[ωB97M-V/SMD//B3LYP-D4 with no outer waters] aqueous [RuF2(OH)3(H2O)]⁻ ion, geometry: octahedral, multiplicity: 3: IAO partial charge of Ru = 1.73 e, average F ligand charge (IAO) = -0.70 e, average IAO charge per hydroxide ligand = -0.50 e, sum of IAO atomic charges over the coordinated water molecule = 0.16 e, q_IAO(most positive H) = 0.439 e, spin population at the Ru center = 1.65
[ωB97M-V/SMD//B3LYP-D4 with no outer waters] [Ru(CH3O3S)(H2O)5]²⁺ in aqueous solution, octahedral, doublet, ligand bound by 1 sulfuryl O; ligand, in any protonation state: methanesulfonate: IAO partial charge of Ru = 1.42 e, intrinsic atomic orbital charge on the methanesulfonate ligand = -0.58 e, average intrinsic atomic orbital (IAO) charge per coordinated water molecule = 0.23 e, q_IAO(most positive H) = 0.458 e, spin population at the Ru center = 0.91
[ωB97M-V/SMD//B3LYP-D4 with no outer waters] [Ru(CH4N2S)(H2O)5]3+ cation in aqueous media, octahedral, doublet, ligand bound by 1 S; ligand, in any protonation state: thiourea: IAO partial charge of Ru = 1.22 e, intrinsic atomic orbital charge on the thiourea ligand = 0.62 e, average intrinsic atomic orbital (IAO) charge per coordinated water molecule = 0.23 e, q_IAO(most positive H) = 0.456 e, spin population at the Ru center = 0.85
[ωB97M-V/SMD//B3LYP-D4 with no outer waters] [Ru(C3H5O3)(H2O)4]²⁺ in aqueous solution, octahedral, doublet, ligand bound by 1 alcohol OH and 1 carboxyl O, protonated at coordinated alcohol O; ligand, in any protonation state: L-lactate: IAO partial charge of Ru = 1.41 e, intrinsic atomic orbital charge on the L-lactate ligand = -0.36 e, average intrinsic atomic orbital (IAO) charge per coordinated water molecule = 0.24 e, q_IAO(most positive H) = 0.456 e, spin population at the Ru center = 0.91
[ωB97M-V/SMD//B3LYP-D4 with no outer waters] [Ru(C4H4O5)(H2O)4]⁺ dissolved in water, octahedral, doublet, ligand bound by 1 alcohol O and 1 carboxyl O, protonated at carboxyl O; ligand, in any protonation state: L-malate: IAO partial charge of Ru = 1.32 e, intrinsic atomic orbital charge on the L-malate ligand = -1.06 e, average intrinsic atomic orbital (IAO) charge per coordinated water molecule = 0.19 e, q_IAO(most positive H) = 0.448 e, spin population at the Ru center = 0.84
[ωB97M-V/SMD//B3LYP-D4 with no outer waters] [Ru(S2O3)(H2O)5]⁺ dissolved in water, octahedral, doublet, ligand bound by 1 S; ligand, in any protonation state: thiosulfate: IAO partial charge of Ru = 1.17 e, IAO fragment charge of the S2O3 ligand = -1.10 e, average intrinsic atomic orbital (IAO) charge per coordinated water molecule = 0.19 e, q_IAO(most positive H) = 0.448 e, spin population at the Ru center = 0.82